1. Al3InN4 [P-43m]: revTPSS enthalpy of mixing ΔH_mix from the F-43m end members AlN and InN 52.43 meV per atom